DFT results

Q: What does HSE06 give for Zn$_\text{Si}$ in 4H-carborundum (4H polytype, hexagonal (h) Si site, neutral, 2 unpaired electrons) (remark: rough, as its electronic state depends on the k-points)?
A: The on-site IFC of Zn (softest axis) is 7.5 eV/Å², the on-site force constant of Zn along the intermediate principal axis is 11.6 eV/Å² and the on-site spring constant k$_{max}$ of zinc in the direction of greatest stiffness is 13.9 eV/Å².

Task: estimate the r2SCAN result for Zn on In's site in bixbyite In2O3 in Ia-3 (C2-symmetric In site, charge -1).
Answer: on-site IFC of Zn (softest axis) 4.8 eV/Å², on-site force constant of Zn along the intermediate principal axis 7.3 eV/Å² and on-site spring constant k$_{max}$ of zinc in the direction of greatest stiffness 8.2 eV/Å²

Task: estimate the PBEsol result for Zn$_\text{Mg}$ in MgO (magnesium monoxide) (neutral).
Answer: Zn self-force constant (same in all directions) 9.2 eV/Å²

Task: estimate the HSE06 result for interstitial Zn in β-Si3N4 in P63/m (charge +2) (remark: rough, as an atom is too loosely held to be harmonic).
Answer: on-site IFC of Zn (softest axis) 1.4 eV/Å², on-site force constant of Zn along the intermediate principal axis 7.7 eV/Å² and on-site spring constant k$_{max}$ of zinc in the direction of greatest stiffness 7.7 eV/Å²